[rev-vdW-DF2//PBE0-D3(BJ)] gas-phase reaction NHCHCHNH → NHCHCN + H2 (remark: the same calculation in ωB97M-V missed its lab check on main-group barriers): activation enthalpy at 298 K (one step) = 365.3 kJ/mol
[r2SCAN ΔSCF] amorphous indium gallium zinc oxide with an atomic ratio of In:Ga:Zn = 3:1:2, In atom (with a share of the trapped electrons; neighbours O at 2.24, 2.26, 2.29, 2.30 and 2.34 Å; nearest metal Ga at 2.61 Å; 2.34 Å from the defect) at interstitial H (charge -1; as a hydroxyl; nearest metals In at 2.3 Å, In at 2.4 Å, In at 2.4 Å, In at 2.8 Å and In at 2.9 Å) (remark: not checked against measurements; a learned potential made the glass; it may ionize in a larger cell; metals trap two of the electrons, and in HSE06 such forms are almost never as stable as charge +1; without the cell's charged background, about 0.2 eV higher per unit of positive charge): core-level In 3d binding-energy shift (relative to its element's mean in the defect-free film) = -0.26 eV
[r2SCAN ΔSCF on r2SCAN+rVV10 geometries] InP(110) (clean surface), F atom (bonded to P of the surface) of reacted F2 (split into F (on P) and F (on In)), coverage 0.68 per nm² (remark: its lab check passed, but had no case like this; other products may be lower): core-level F 1s binding energy (from the vacuum level of the adsorbate-free surface, calibrated to one measured line) = 690.81 eV
[DFT-PBEsol] polar orthorhombic Hf0.5Zr0.5O2 with Ge substituting for 6.25% of the cations, stress-free, one quasi-random Hf15Zr15Ge2O64 cell: mean static permittivity (at fixed strain) = 25.5, static permittivity along the long axis a (at fixed strain) = 20.7, static permittivity along b (at fixed strain) = 28.4, static permittivity along the polar axis c (at fixed strain) = 27.4
[r2SCAN with HSE06 band edges] ferroelectric orthorhombic HfO2, As in an interstitial position (As_i) (remark: a lower state may be missing; the guest may have taken a host atom's site; the host's gap may be too narrow): transition level above valence band (-1/-3) = 3.92 eV, transition level below conduction band (-1/-3) = 2.16 eV
[PBE0-D3(BJ)/SMD//B3LYP-D4] Ge-Si bond breaking by HF2⁻(aq) in SiGe modeled as a GeH(OH)2-SiH3 cluster, 3 further explicit waters, etchant at 1 mol/L, an alternative to the lowest path found, associative path (remark: this method missed its lab check; ωB97M-V's barriers for Ge and SiGe are far above those from measured etch rates): Gibbs energy barrier at 25 °C (largest rise from the reactants or any minimum reached first) = 140.8 kJ/mol
[RPBE] adsorbed Co cluster of size n = 5 on Ir(111), unreacted with the surface (remark: the same calculation in r2SCAN+rVV10 missed its lab check): energy of the heaped or upright form less the flat-lying form = 0.64 eV
[rev-vdW-DF2] Ag_Se defect in a free-standing 2H-WSe2 monolayer (remark: such values missed their lab check): transition level above valence band (+1/0) = 0.51 eV, transition level below conduction band (+1/0) = 1.09 eV, transition level relative to the vacuum level (+1/0) = -4.81 eV, transition level above valence band (0/-1) = 1.49 eV, transition level below conduction band (0/-1) = 0.11 eV, transition level relative to the vacuum level (0/-1) = -3.82 eV
[LAK + Boltzmann transport with a constant mean free path] Ru3Sn7 (space group Im-3m, cubic), r2SCAN structure (remark: the same calculation in r2SCAN missed its lab check): apparent carrier density from the size of the mean Hall coefficient at 295 K = 0.825 ×10²² cm⁻³, Hall mobility at 295 K per nm of mean free path = 2.93 cm²/(V s)
[CCSD(T)//ωB97X-D3(BJ)] dissociative attachment of a free electron to FCN (gas phase, products CF⁻ and N), parent molecule: cyanogen fluoride (remark: not checked against measurements): thermochemical threshold energy at 0 K = 6.72 eV
[PBE0-D3(BJ) on r2SCAN+rVV10 geometries] organosilicate glass (SiCOH) with CH2 as a quarter of its bridges (modelled as Si32C16O48H32), reaction Si-C + H2 → Si-H + H-C of one molecule with one Si-C bond, at one 1.86 Å bond picked for a low transition state, with the attacked Si bonded to 1 O and 3 C, and the leaving C to 2 H and 2 Si at angles of 99°, 107° and 132° to the bond (remark: the glass is a bond-switching model): calculated gap of the cell at Γ (before the molecule comes) = 7.17 eV, calculated gap of the cell at Γ (with the molecule beside it, before it reacts) = 7.22 eV, calculated gap of the cell at Γ (at the transition state) = 6.12 eV, calculated gap of the cell at Γ (in the product) = 7.24 eV
[B3LYP-D4/C-PCM] the second intermediate in the aqueous cleavage of the Si-Sb bond of SiH2(OH)-SbH2 (a cluster model of antimony-doped silicon) by F⁻, 3 further explicit waters, etchant at 1 mol/L, associative path; at this point: with the bond broken and a new group on the center: Si-Sb distance (bond to the leaving group) = 4.346 Å, Si-F distance (new bond) = 1.628 Å, angle between the new bond and the bond to the leaving group = 58 degrees